Computed values

Formula  Space group  Case  experiment  Theory  Remark  Result
V3MoO6  R3  -  -  vdW-DF  doubtful  net moment 0.30 μB/atom
Bi2SbAs3  Cm  -  -  SevenNet-l3i5 (machine-learned potential)  -  energy of formation 0.04 eV/atom
LiAlO2  P41212  (001) surface, 9.4 Å film  -  LDA  -  ionization energy 6.63 eV
ordered Hg0.2Mg0.8Te  I-4  (100) slab, 15.3 Å thick film  -  SevenNet-0 (machine-learned potential)  -  surface energy 0.45 J/m2
β-CSi  -  (110) slab, H-terminated 9.3 Å slab  -  PBE0@PBE  -  electron affinity 2.44 eV
Al2NP  P3m1  neutral N vacancy, 36-atom cell  -  PBE  -  mean outward shift of the defect site's first shell of neighbours 0.066 Å; largest shift of a host atom 0.457 Å
fluorite-type MgF2  Fm-3m  -  MgF2 (phase not stated): static permittivity 5.5 (radar frequency)  PBEsol  -  static permittivity 9.5
tetradymite-type Bi2SeTe2  -  two-dimensional crystal, 2-layer-thick film  -  RPBE+D3(BJ)  -  electron affinity 4.51 eV
ZrTaC2  R-3m  -  -  PBE  -  lattice constant a 3.233 Å; lattice constant c 15.94 Å
ordered MoS0.5SeTe0.5  P3m1  point defect P_Se (site 1 of 2), 1-in-8 replacement  -  rVV10  -  theoretical gap between filled and empty levels 0.000 eV
α-Ge3N4  -  point defect In_Ge (site 2 of 2), 1-in-12 replacement  -  r²SCAN  doubtful  net spin moment of the cell 0.500 μB; largest spin moment on one atom 0.192 μB
ordered WS1.25Se0.75  Pm  point defect In_W (site 3 of 4), x_In = 12.5%  -  PBE0  -  net spin moment of the cell 1 μB; largest spin moment on one atom 0.208 μB